## substitutional Zr replacing Hf at the monoclinic HfO<sub>2</sub> (100) twin boundary, substituting for Hf 3.9 Å from the boundary plane, charge 0, one solute atom per 1.10 nm²
DFT (r2SCAN) results
remark: not checked against measurements
segregation energy from a substitutional site in bulk HfO2 (negative if bound): 0.00 eV